DFT results

[DFT (r2SCAN)] LaYCoCu (space group Amm2): Re ε_r at 633 nm wavelength = -3.0, ε_2 at 633 nm = 18
[r²SCAN+SOC] TcSrN3 (space group C2/c): spin splitting of the valence band = 0.00 meV, valence-band linear Rashba/Dresselhaus spin-splitting coefficient = 0.00 eV Å, spin splitting Δ_CB = 0.00 meV, linear spin-splitting coefficient of the conduction band = 0.00 eV Å
[r²SCAN shifted to the HSE06 gap] orthorhombic perovskite CeBaO3 (space group Pnma): direct absorption edge (α = 1 μm⁻¹) = 4.43 eV, computed absorption edge offset above E_g = 0.30 eV, direct absorption edge (α = 10 μm⁻¹) = 4.63 eV, direct optical absorption coefficient α at λ = 589 nm = 0.00 per μm, photovoltaic efficiency limit of a 0.5 μm film from direct optical transitions = 0.0 %
[DFT (r2SCAN)] TiNbInC (space group P-6m2): free-carrier plasma frequency = 2.92 eV, root-mean-square Fermi velocity = 3.80 ×10⁵ m/s, interconnect figure of merit ρλ = 24.6 ×10⁻¹⁶ Ω m², lowest plasma frequency ω_p = 2.16 eV, maximum plasma frequency = 3.23 eV, electrical resistivity times electron mean free path (ρ·λ) for transport along the best axis = 21.1 ×10⁻¹⁶ Ω m²